crystal	space group	method	remark	E_mix (ref. KLaTi2O6 and KLaHf2O6, both Fm-3m) [meV/atom]
KLaHfTiO6	F-43m, No. 216	SevenNet-l3i5 (machine-learned potential)	doubtful: the cell and its end members may not have kept one structure	6.052